With r2SCAN+D3(BJ), we obtain for SiTe2 (space group Ibam) (+0.75% biaxial strain in the (001) plane) an atomic volume of 35 Å^3/atom.
With PET-MAD-S 1.6 (machine-learned potential), we obtain for ordered Ga₀.₅Al₀.₅P (space group P-4m2, #115) (at 3 GPa) an atomic volume of 20 Å^3/atom.